First-principles data

Calculations on the reaction Hf(NEtMe)4 → Hf(NEtMe)3* + NEtMe* (Hf(NEtMe)4 = tetrakis(ethylmethylamido)hafnium) at a full inhibitor layer of aniline (bound by aniline → C6H6N* + ½ H2; 1.9 per nm²) on bare Ru(0001) (1.57 nm² cell, gas at 10 Pa) with transition-state theory on rev-vdW-DF2//r2SCAN+rVV10 (remark: not checked against measurements; with estimated vibrations) yield a log10 k_fwd (k_fwd in s⁻¹, adsorbed reactant) at 250 °C of -5.7.
Calculations on the reaction Ru(cymene)(chd) → Ru(cymene)* + chd (Ru(cymene)(chd) = (1,3-cyclohexadiene)(p-cymene)ruthenium) on a-Si3N4 slab terminated by NH2 (4.3 nm⁻²) and NH (4.3 nm⁻²) (cell footprint 1.16 nm², gas pressure set to 10 Pa) with transition-state theory on rev-vdW-DF2//r2SCAN+rVV10 (remark: this method missed its lab check on sticking probabilities; a lower path may exist; its edge-sharing tetrahedra may be unusually reactive; one patch of a glass that a learned potential made; the slab has a lower form; with estimated vibrations) yield a log10 k_fwd (k_fwd in s⁻¹, adsorbed reactant) at 250 °C of -14.0.
Calculations on the reaction [C5H9O2]* + HfCl4 → Cl* + [C5H9O2]HfCl3 at a full inhibitor layer of pivalic acid (bound by tBuCOOH + OH* → C5H9O2* + H2O; 2.8 per nm²), less one molecule per cell, on amorphous SiO2 with 4.1 OH per nm² (1.45 nm² cell, gas at 10 Pa) with transition-state theory on optB88-vdW//r2SCAN+rVV10 (remark: not checked against measurements; one patch of a glass that a learned potential made; the slab has a lower form; with estimated vibrations) yield a log10 k_fwd (k_fwd in s⁻¹, adsorbed reactant) at 250 °C of -2.1.
With transition-state theory on rev-vdW-DF2//r2SCAN+rVV10, we obtain for the reaction Ru(EtCp)2 → C14H17Ru* + H* (by C-H scission; Ru(EtCp)2 = bis(ethylcyclopentadienyl)ruthenium) at a full inhibitor layer of (dimethylamino)trimethylsilane (bound by SiMe3(NMe2) → SiC5H14N* + ½ H2; 2.0 per nm²), less one molecule per cell, on bare Co(0001) (1.47 nm² cell, gas at 10 Pa) (remark: not checked against measurements; the top may be a constrained point on the way into the layer; with estimated vibrations) a log10 k_fwd (k_fwd in s⁻¹, adsorbed reactant) at 250 °C of 4.7.
With transition-state theory on rev-vdW-DF2//r2SCAN+rVV10, we obtain for the reaction N-H* + Hf(NMe2)4 → N-Hf(NMe2)3* + HNMe2 (Hf(NMe2)4 = tetrakis(dimethylamido)hafnium) on amorphous Si2N2O substrate exposing 1.7 NH2, 3.4 OH and 3.4 NH sites per square nanometer (cell footprint 1.18 nm², gas pressure set to 10 Pa) (remark: this method missed its lab check on sticking probabilities; crowded by its periodic images; its edge-sharing tetrahedra may be unusually reactive; one patch of a glass that a learned potential made; the adsorbed molecule has a nearly broken bond; the saddle may be that of another motion; the slab has a lower form; with estimated vibrations) a log10 k_fwd (k_fwd in s⁻¹, adsorbed reactant) at 250 °C of 7.8.
Calculations on the reaction O-H* + Ru(EtCp)2 → O-Ru(EtCp)* + EtCpH (Ru(EtCp)2 = bis(ethylcyclopentadienyl)ruthenium) at a full inhibitor layer of 3-hexyne (bound by hexyne + H* → C6H11*; 2.7 per nm²) on non-crystalline TiO2 with 4.1 surface OH groups per square nanometer (cell footprint 1.46 nm², gas pressure set to 10 Pa) with transition-state theory on optB88-vdW//r2SCAN+rVV10 (remark: not checked against measurements; an unconfirmed saddle; one patch of a glass that a learned potential made; with estimated vibrations) yield a log10 k_fwd (k_fwd in s⁻¹, adsorbed reactant) at 250 °C of -17.7.
Calculations on the reaction SiMe3(NMe2) → SiMe3* + NMe2* (with further changes of bonds; SiMe3(NMe2) = (dimethylamino)trimethylsilane) on non-crystalline HfO2 with 6.7 surface OH groups per square nanometer (cell footprint 1.19 nm², gas pressure set to 10 Pa) with transition-state theory on ωB97M-V//r2SCAN+rVV10 (remark: r2SCAN+rVV10 missed its lab check on sticking probabilities; one patch of a glass that a learned potential made; with estimated vibrations) yield a log10 k_fwd (k_fwd in s⁻¹, adsorbed reactant) at 250 °C of -2.5.
Calculations on the reaction [C4H9S]* + Mo(MeCp)(CO)2(NO) → [C4H9S]Mo(MeCp)(CO)(NO)* + CO (Mo(MeCp)(CO)2(NO) = dicarbonyl(methylcyclopentadienyl)(nitrosyl)molybdenum) at a full inhibitor layer of butanethiol (bound by BuSH → C4H9S* + ½ H2; 5.6 per nm²), less one molecule per cell, on bare TiN(100) (1.78 nm² cell, gas at 10 Pa) with transition-state theory on rev-vdW-DF2//r2SCAN+rVV10 (remark: not checked against measurements; an unconfirmed saddle; other bonds change too; the reference layer relaxed to a lower form; with estimated vibrations) yield a log10 k_fwd (k_fwd in s⁻¹, adsorbed reactant) at 250 °C of -13.1.